Simulation summary

Q: What does r2SCAN give for Gd2RuPd in Amm2?
A: The magnetic moment is 0.00 μB per atom.

Task: estimate the r2SCAN+rVV10 result for FeB-type YPt.
Answer: calculated band gap 0.00 eV

Q: What does r2SCAN give for KLi5Nb6O12 in P31m, no. 157?
A: The volume is 10.2 Å³ per atom.

Task: estimate the PBE result for LaRhSi in P4/nmm, no. 129.
Answer: formation energy -0.94 eV per atom

Task: estimate the r2SCAN result for Ga-doped Ge (10^20.41 cm⁻³) grown at 550 °C.
Answer: log10 of the holes per cm³ 20.41 and acceptor level 0.00847 eV

Q: What does r2SCAN give for Sr2NiNbO6 in I4/m (remark: the magnetic order is undecided)?
A: The largest atomic moment is 0.92 μB, the magnetisation is 0.00 T, the size of the spin polarisation at Fermi level is 0.0 % and the lead of parallel spins over the best other order is -1 meV per magnetic atom.

Task: estimate the r2SCAN+rVV10 result for a (100) slab of Y2MoTe3O12 in Pnma, no. 62.
Answer: semilocal electron affinity 3.69 eV and semilocal ionisation energy 6.92 eV

Q: What does HSE06+D3 give for CuGaI2 in P-3m1, no. 164?
A: The calculated least direct gap is 2.14 eV, the density is 5.13 g/cm³ and the energy above competing phases is 169 meV/atom.

Q: What does r2SCAN hyperfine tensor give for the NV defect (q = −1) in 3C-SiC with one C atom in a back position and strain components of −1.3%, −2% and 0%?
A: The dipolar coupling b of ¹³C at C1 is 31.8 MHz.

Q: What does r2SCAN give for NaGaF4 in C2/m?
A: The density is 3.16 g/cm³, the energy above competing phases is 36 meV/atom and the cohesive energy is 4.18 eV/atom.

Task: estimate the r2SCAN, with faces that a learned potential relaxed and DFT didn't result for CsZr2AsTe2 in P-3m1, no. 164 (face: (0 0 1)).
Answer: formation energy of a 5 nm particle, from slabs that a learned potential relaxed and DFT didn't -1.111 eV per atom

Q: What does PBEsol give for PbZrO3 in Ima2?
A: The density is 8.16 g/cm³.
In the lab, PbZrO3 (Pbam) shows a density of 8.3 g/cm³.